We ran HSE06 on r2SCAN+rVV10 geometries on the antipolar Pbca phase of HfO2 with Ca and Mo substituted on 6.25% and 6.25% of the cation sites, respectively (zero stress, one Hf28Ca2Mo2O64 special quasirandom structure (SQS)) (remark: not checked against measurements) and found that its highest filled level relative to the polar Pca21 phase's (aligned at the anions) is -0.04 eV and its lowest empty level relative to the polar Pca21 phase's (aligned at the anions) is -0.09 eV.
When CCHCHCCHCHCH2CO* + O* -> CCHCHCCHCHCHCO* + OH* on Rh (211) is calculated with harmonic transition-state theory on r2SCAN+rVV10//rev-vdW-DF2 (remark: the same calculation in rev-vdW-DF2 missed its lab check on barriers; the slab's lower magnetic state isn't used), the log10 of the forward rate constant in s⁻¹ (200 °C, per site at unit coverages) is -1.5, the log10 of the forward rate constant in s⁻¹ (300 °C, per site at unit coverages) is 1.1, the log10 of the forward rate constant in s⁻¹ (400 °C, per site at unit coverages) is 2.9 and the log10 of the backward rate constant in s⁻¹ (300 °C, per site at unit coverages) is -2.1.
We ran PBEsol ΔSCF on r2SCAN+rVV10 geometries on a Ta atom (in C8H24N4Ta; bonded to 4 N, and to 2 Mo of the surface) of reacted Ta(NMe2)5 (split into C8H24N4Ta (on Mo) and C2H6N (on Mo)) on clean (110) surface of molybdenum (surface coverage 0.89 nm⁻²) (remark: not checked against measurements; other products may be lower; less sure for a transition metal in a compound) and found that its core-level Ta 4f7/2 binding-energy shift (relative to Ta bonded to 5 N in gaseous Ta(NMe2)5, after adding the adsorbate-free surface's work function) is -0.73 eV.
When the gas-phase dissociative ionization e⁻ + RuF2(OH) → RuF2 + OH⁺ + 2 e⁻ is calculated with CCSD(T)//ωB97X-D3(BJ) (remark: not checked against measurements), the thermochemical threshold energy at 0 K is 15.33 eV.
When the reaction of adsorbed cyclo[CH2CHCHCHCHCHCHCH] with adsorbed O to adsorbed cyclo[CCHCH2CHCHCHCHCH] and OH on Cu(111) is calculated with RPBE//rev-vdW-DF2, the activation barrier from the separately adsorbed reactants is 1.01 eV.
When a Si atom (in Cl5Si2; bonded to 2 Cl and Si, and to O of the surface) of reacted Si2Cl6 (split into Cl5Si2 (on O) and Cl (with no bond to the surface)) on a-HfO2 with OH coverage of 6.7 nm⁻² (surface coverage 0.84 nm⁻²) is calculated with r2SCAN+rVV10 (remark: one small patch, and a learned potential made the glass; other products may be lower), the shortest bond length Si-Cl is 2.04 Å, the longest bond length Si-Cl is 2.05 Å, the bond length Si-Si is 2.36 Å, the bond length Si-O (to the surface) is 1.60 Å and the height above the adsorbate-free surface's top heavy atom is 0.1 Å.
When the gas-phase reaction CoCl2(NH3) → CoCl2 + NH3 is calculated with ωB97M-V//PBE0-D3(BJ) (remark: this method missed its lab check), the bond dissociation enthalpy at 298 K is 100.6 kJ/mol, the Gibbs energy of reaction at 298 K and 1 bar is 68 kJ/mol, the Gibbs energy of reaction at 500 K and 1 bar is 45 kJ/mol and the Gibbs energy of reaction at 700 K and 1 bar is 22 kJ/mol.
We ran rev-vdW-DF2 on the band of the symmetric Si-O stretch of O bonded to two Si (mixed with the skeletal bend at Si bonded to C and three O; motion of the slab's own bonds; one mode per cell) at the reacting site after the step O-H* + Si(nPr)(OMe)3 → O-Si(nPr)(OMe)2* + MeOH on low-cristobalite SiO2(101) (single-silanol coverage: 4.9 nm⁻²) (cell area 1.6 nm²) (remark: the product may have lower forms) and found that its mean length of the stretching bonds is 1.629 Å.
When the 12 Ga atoms in amorphous mixed oxide of indium, gallium and zinc in the atomic proportions 1:1:4 (undefected host, quenched structure no. 2) is calculated with HSE06 on r2SCAN geometries (remark: such values missed their lab check; a learned potential made the glass), the mean size of the quadrupole coupling C_Q of ⁷¹Ga (over all) is 15.8 MHz and the mean size of the quadrupole coupling C_Q of ⁷¹Ga (over the 11 bonded to 4 O) is 15.6 MHz.
When an O atom (neighbours Ga at 1.85 Å (which has 4 O), Zn at 1.98 Å (4 O), Zn at 2.05 Å (3 O), Zn at 2.13 Å (3 O); 3.21 Å from the defect) at an O vacancy (charge +1; the missing O was bonded to 1 Ga and 3 Zn; nearest metals Zn at 2.0 Å, Zn at 2.1 Å, Zn at 2.3 Å, Zn at 3.0 Å and Ga at 3.0 Å) in amorphous Ga-Zn-O with Ga:Zn = 1:2 is calculated with LAK on r2SCAN geometries (remark: not checked against measurements; a learned potential made the glass; this form is never the stable one in HSE06), the isotropic ¹⁷O hyperfine coupling is -44.8 MHz, the principal ¹⁷O hyperfine value (smallest in size) is -33.9 MHz, the principal ¹⁷O hyperfine value (middle in size) is -34.3 MHz and the principal ¹⁷O hyperfine value (largest in size) is -66.3 MHz.
When an O vacancy near the interface of HfO2/SiO2 on the Si(001) substrate (1.1 Å into the amorphous SiO2 from interface 1, the upper (001) face of Si against SiO2, total charge 0, reaction: Si-Si + HF → Si-F + H-Si) is calculated with r2SCAN+rVV10 + transition-state theory with a kT/h prefactor (remark: one path at one site in one model; may include a change elsewhere in the stack; not checked against measurements), the log10 of the zero-point-corrected forward rate per second (at 125 °C) is 3.1, the log10 of the zero-point-corrected forward rate per second (at 400 °C) is 7.3, the log10 of the zero-point-corrected reverse rate per second (at 125 °C) is -29.2 and the log10 of the zero-point-corrected reverse rate per second (at 400 °C) is -11.8.
We ran r2SCAN+rVV10 on R-stacked bilayer WS2 sliding from the AbA BcB to the AbA CaC configuration (out-of-plane pressure of 8 GPa, stacking labeled bottom to top, anions in uppercase) (remark: not checked against measurements) and found that its energy of a shear domain wall (Frenkel-Kontorova model) is 1.882 eV/nm, its energy of a tensile domain wall (Frenkel-Kontorova model) is 3.018 eV/nm and its width of a tensile domain wall (Frenkel-Kontorova model) is 3.65 nm.